Simulation summary

Compound  Space group  System  Method  Result  experiment
GaInAlAs3  P1, No. 1  -  DFT-PBEsol  me* 0.04 mₑ  -
AlInCdO4(11-20) surface  R3m, No. 160  6.7 Å thick  DFT-PBEsol  ionization potential (IP) 6.01 eV  -
wolfram(111) surface  -  14.6 Å thick  DFT-PBE  surface energy γ 3.49 J/m²  W (Im-3m): mean surface energy = 2.8 J/m² (crystal-vapor)
zirconium(IV) oxide(100) surface  Pca2_1, No. 29  10.5 Å thick  PW91  conduction band minimum below the vacuum level 3.69 eV  ZrO2 (phase not stated): electron affinity = 2.4 eV